First-principles data

SiH2S (C2/m) by r²SCAN+D4 → total magnetic moment per atom 0.0 Bohr magnetons per atom
Co$_{5}$O$_{12}$P$_{3}$ (#1) by r2SCAN meta-GGA → total magnetic moment per atom 0.0 Bohr magnetons per atom
LuNiSi2 (Cmcm) by r2SCAN meta-GGA → total magnetic moment per atom 0.0 Bohr magnetons per atom
Rb2Mg2AsP (P4mm) by r²SCAN+rVV10 → total magnetic moment per atom 0.0 Bohr magnetons per atom
BBaIr$_{2}$Zn$_{2}$ (#123) by r2SCAN meta-GGA → total magnetic moment per atom 0.0 Bohr magnetons per atom
CuF$_{4}$Mn (#14) by HSE06 hybrid DFT → total magnetic moment per atom 0.7 Bohr magnetons per atom
B$_{2}$Os$_{5}$Ta$_{2}$W (#127) by GGA-PBE → total magnetic moment per atom 0.0 Bohr magnetons per atom
BrEuF$_{4}$Y (#51) by r2SCAN meta-GGA (remark: the magnetic order is undecided) → total magnetic moment per atom 1.0 Bohr magnetons per atom
Be$_{2}$F$_{5}$K (#157) by r2SCAN meta-GGA → total magnetic moment per atom 0.0 Bohr magnetons per atom
NaTbO2 (C2) by r2SCAN meta-GGA (remark: 4f moments left out) → total magnetic moment per atom 0.0 Bohr magnetons per atom
Bi$_{2}$Mg$_{5}$Pb (#119) by r2SCAN meta-GGA → total magnetic moment per atom 0.0 Bohr magnetons per atom
RbAg2VS4 (Ama2) by r²SCAN+rVV10 → total magnetic moment per atom 0.0 Bohr magnetons per atom
Li$_{4}$O$_{8}$Ti$_{3}$ (#22) by r²SCAN+U → total magnetic moment per atom 0.0 Bohr magnetons per atom
LiSmSe2 (Fd-3m) by GGA-PBE (remark: 4f moments left out) → total magnetic moment per atom 0.0 Bohr magnetons per atom
infinite-layer CaCuO$_{2}$ by r²SCAN+rVV10 → total magnetic moment per atom 0.0 Bohr magnetons per atom
BaMg2MnH8 (P-3m1) by r2SCAN meta-GGA → total magnetic moment per atom 0.0 Bohr magnetons per atom
Hf2MnB2 (P4/mbm) by r2SCAN meta-GGA → total magnetic moment per atom 0.0 Bohr magnetons per atom
F$_{2}$Na$_{2}$O$_{2}$Pt (#55) by r2SCAN meta-GGA → total magnetic moment per atom 0.0 Bohr magnetons per atom
AlCl4I3Tc (P63mc) by r²SCAN+rVV10 → total magnetic moment per atom 0.0 Bohr magnetons per atom
BeCO$_{3}$ (#167) by HSE06 hybrid DFT → total magnetic moment per atom 0.0 Bohr magnetons per atom
Al$_{2}$S$_{4}$Sr (#43) by r2SCAN meta-GGA → total magnetic moment per atom 0.0 Bohr magnetons per atom
B$_{2}$CaH$_{8}$ (#84) by HSE06 hybrid DFT → total magnetic moment per atom 0.0 Bohr magnetons per atom
NaPSn (#186) by vdW-DF3-opt2 → total magnetic moment per atom 0.0 Bohr magnetons per atom
AsIr (#62) by r²SCAN+rVV10 → total magnetic moment per atom 0.0 Bohr magnetons per atom
AlCl7Ru (P-1) by r²SCAN+rVV10 → total magnetic moment per atom 0.0 Bohr magnetons per atom
Zn$_{3}$Zr (#194) by r2SCAN meta-GGA → total magnetic moment per atom 0.0 Bohr magnetons per atom
Br$_{7}$MnWZn (#5) by r²SCAN+U+rVV10 → total magnetic moment per atom 0.0 Bohr magnetons per atom
AgFeO$_{7}$V$_{2}$ (#2) by r²SCAN+U → total magnetic moment per atom 0.0 Bohr magnetons per atom
BeCeN$_{2}$ (#122) by r2SCAN meta-GGA → total magnetic moment per atom 0.0 Bohr magnetons per atom
AgC$_{2}$N$_{2}$Rb (#140) by r2SCAN meta-GGA → total magnetic moment per atom 0.0 Bohr magnetons per atom
Ge$_{3}$Mn$_{2}$O$_{8}$ (#12) by r²SCAN+U+rVV10 → total magnetic moment per atom 0.0 Bohr magnetons per atom
AlCdGeN$_{3}$ (#9) by r2SCAN meta-GGA → total magnetic moment per atom 0.0 Bohr magnetons per atom